| compound | space group | system | observed | method | remark | result |
|---|---|---|---|---|---|---|
| CuNi2O4 | Fd-3m | - | - | MACE-MPA-0 (machine-learned potential) | - | shear modulus (Hill average) 42.55 GPa; Young's modulus (Hill average) 115.8 GPa; elastic constant C11 166.6 GPa; elastic constant C12 125.2 GPa; elastic constant C44 68.70 GPa; Poisson's ratio (Hill average) 0.361 |
| Li2Sr2Mg2O5 | P-3m1 | - | - | MACE-MPA-0 (machine-learned potential) | - | shear modulus (Hill average) 54.59 GPa; Young's modulus (Hill average) 138.5 GPa; elastic constant C11 157.6 GPa; elastic constant C12 78.55 GPa; elastic constant C13 55.87 GPa; elastic constant C33 204.2 GPa |
| PtPd2NiSi4 | Pm | - | - | MACE-MPA-0 (machine-learned potential) | - | shear modulus (Hill average) 65.40 GPa; Young's modulus (Hill average) 172.1 GPa; Poisson's ratio (Hill average) 0.315; longitudinal speed of sound in a polycrystal 5.361 km/s; transverse speed of sound in a polycrystal 2.783 km/s; elastic Debye temperature 382.7 K |
| Pb2SnTiO6 | Fm-3m | - | - | SevenNet-0 (machine-learned potential) | - | shear modulus (Hill average) 65.77 GPa; Young's modulus (Hill average) 174.1 GPa; energy relative to the P4/mmm structure -10.39 meV/atom |
| Ba2AlNbO6 | P4/mmm | - | - | MACE-MPA-0 (machine-learned potential) | - | shear modulus (Hill average) 92.07 GPa; Young's modulus (Hill average) 227.7 GPa; elastic constant C11 272.4 GPa; elastic constant C12 93.01 GPa; elastic constant C13 96.51 GPa; elastic constant C33 193.7 GPa |
| Ti3Co3GeSi2 | P-6 | - | - | MACE-MPA-0 (machine-learned potential) | - | shear modulus (Hill average) 75.17 GPa; Young's modulus (Hill average) 198.8 GPa; elastic constant C11 264.7 GPa; elastic constant C12 121.7 GPa; elastic constant C13 165.9 GPa; elastic constant C33 243.9 GPa |
| cubic perovskite SrZrO3 | - | - | SrZrO3 (perovskite, Pnma): Young's modulus 170 GPa | PBEsol | - | shear modulus (Hill average) 99.58 GPa; Young's modulus (Hill average) 249.8 GPa; elastic constant C11 352.5 GPa; elastic constant C12 77.93 GPa; elastic constant C44 80.16 GPa |
| Hg2Cd2S3Se | P3m1 | - | - | LDA | - | shear modulus (Hill average) 16.35 GPa; Young's modulus (Hill average) 45.10 GPa; elastic constant C11 84.90 GPa; elastic constant C12 53.93 GPa; elastic constant C13 46.16 GPa; elastic constant C33 97.16 GPa |
| In2Al2P3Sb | Cmm2 | - | - | PET-OMAD-S (machine-learned potential) | - | shear modulus (Hill average) 30.32 GPa; Young's modulus (Hill average) 78.67 GPa; Poisson's ratio (Hill average) 0.297; Vickers hardness (empirical estimate) 4.578 GPa; longitudinal speed of sound in a polycrystal 5.016 km/s; transverse speed of sound in a polycrystal 2.694 km/s |
| In2GaP3 | P3m1 | - | - | PBEsol | - | shear modulus (Hill average) 36.57 GPa; Young's modulus (Hill average) 93.56 GPa; elastic constant C11 124.0 GPa; elastic constant C12 44.89 GPa; elastic constant C13 39.35 GPa |
| AuAg7 | Pmm2 | - | - | MACE-MPA-0 (machine-learned potential) | - | shear modulus (Hill average) 27.54 GPa; Young's modulus (Hill average) 74.49 GPa |
| Ga5P4As | R3m | - | - | PET-OMAD-S (machine-learned potential) | - | shear modulus (Hill average) 43.53 GPa; Young's modulus (Hill average) 109.5 GPa; elastic constant C11 141.8 GPa; elastic constant C12 47.22 GPa; elastic constant C13 37.20 GPa; elastic constant C33 152.0 GPa |
| Mg3Cd5Se2Te6 | R3m | - | - | PET-OMat-S (machine-learned potential) | - | shear modulus (Hill average) 13.05 GPa; Young's modulus (Hill average) 34.95 GPa; Poisson's ratio (Hill average) 0.339; longitudinal speed of sound in a polycrystal 3.351 km/s; transverse speed of sound in a polycrystal 1.653 km/s; elastic Debye temperature 170.8 K |
| Y2InN3 | P-3m1 | - | - | PBE | - | shear modulus (Hill average) 86.53 GPa; Young's modulus (Hill average) 219.4 GPa; elastic constant C11 304.5 GPa; elastic constant C12 96.12 GPa; elastic constant C13 80.17 GPa |
| NiNbMo2 | Fm-3m | on the lattice of TiNbMo2 | - | MACE-MPA-0 (machine-learned potential) | - | shear modulus (Hill average) 23.64 GPa; Young's modulus (Hill average) 65.84 GPa; elastic constant C11 111.0 GPa; elastic constant C12 98.18 GPa; elastic constant C44 51.92 GPa; Poisson's ratio (Hill average) 0.393 |
| Zn6SSe5 | P3m1 | - | - | Stillinger-Weber (force field) | - | shear modulus (Hill average) 29.32 GPa; Young's modulus (Hill average) 77.04 GPa; elastic constant C11 106.2 GPa; elastic constant C12 49.97 GPa; elastic constant C13 47.64 GPa; elastic constant C33 117.8 GPa |
| WS3 | P6/mmm | - | - | PET-OMAD-S (machine-learned potential) | - | shear modulus (Hill average) 38.16 GPa; Young's modulus (Hill average) 98.11 GPa; elastic constant C11 151.7 GPa; elastic constant C12 37.91 GPa; elastic constant C13 25.43 GPa; elastic constant C33 209.5 GPa |
| CdHgTe2 | P3m1 | - | - | SevenNet-0 (machine-learned potential) | - | shear modulus (Hill average) 9.49 GPa; Young's modulus (Hill average) 26.05 GPa; elastic constant C11 46.55 GPa; elastic constant C12 29.93 GPa; elastic constant C13 24.28 GPa; elastic constant C33 56.57 GPa |
| TiNb2N3 | P-3m1 | - | - | SevenNet-l3i5 (machine-learned potential) | - | shear modulus (Hill average) 87.31 GPa; Young's modulus (Hill average) 236.8 GPa; elastic constant C11 369.8 GPa; elastic constant C12 187.2 GPa; elastic constant C13 240.8 GPa; elastic constant C33 406.1 GPa |
| Ni3SO6 | R3 | - | - | SevenNet-0 (machine-learned potential) | not the ground state | shear modulus (Hill average) 66.60 GPa; Young's modulus (Hill average) 177.2 GPa; elastic constant C11 301.8 GPa; elastic constant C12 171.5 GPa; elastic constant C13 106.3 GPa; elastic constant C33 229.6 GPa |
| AlGaN2 | R-3m | cell parameters taken from ScGaN2 | - | PET-OMAD-S+D3(BJ) (machine-learned potential) | - | shear modulus (Hill average) 69.18 GPa; Young's modulus (Hill average) 176.2 GPa; elastic constant C11 329.1 GPa; elastic constant C12 43.26 GPa; elastic constant C13 5.55 GPa; elastic constant C33 402.6 GPa |
| BiCu2PS2 | I4/mmm | - | - | MACE-MPA-0 (machine-learned potential) | - | shear modulus (Hill average) 13.27 GPa; Young's modulus (Hill average) 36.50 GPa; elastic constant C11 93.22 GPa; elastic constant C12 34.78 GPa; elastic constant C13 21.16 GPa; elastic constant C33 98.05 GPa |
| W5GeSi9 | Fmm2 | - | - | PET-MAD-S 1.6 (machine-learned potential) | - | shear modulus (Hill average) 172.3 GPa; Young's modulus (Hill average) 401.3 GPa |
| PbSiGe2 | Pmm2 | cell parameters taken from SnSiGe2 | - | PBEsol | - | shear modulus (Hill average) 32.69 GPa; Young's modulus (Hill average) 84.74 GPa; Poisson's ratio (Hill average) 0.296; longitudinal speed of sound in a polycrystal 4.208 km/s; transverse speed of sound in a polycrystal 2.266 km/s; elastic Debye temperature 258.2 K |